## hexagonal Ru (P6$_{3}$/mmc, No. 194), pair of substitutional copper atoms on the Ru sublattice, 96-atom host supercell
r2SCAN meta-GGA results
remark: not checked against measurements; only an order of magnitude, with no vibrational entropy
log10 of the equilibrium association constant K = [XY]/([X][Y]) in dilute solution at 100 °C (pair and free-solute concentrations per host atom): 3.7
log10 of the equilibrium association constant K = [XY]/([X][Y]) in dilute solution at 400 °C (pair and free-solute concentrations per host atom): 2.4

## cubic Cu (Fm-3m, No. 225), substitutional Co-S pair (both on Cu sites), 108-atom host supercell
r2SCAN meta-GGA results
remark: not checked against measurements; a lower filling of the d orbitals may be missing; only an order of magnitude, with no vibrational entropy
log10 of the equilibrium association constant K = [XY]/([X][Y]) in dilute solution at 100 °C (pair and free-solute concentrations per host atom): 1.8
log10 of the equilibrium association constant K = [XY]/([X][Y]) in dilute solution at 400 °C (pair and free-solute concentrations per host atom): 1.7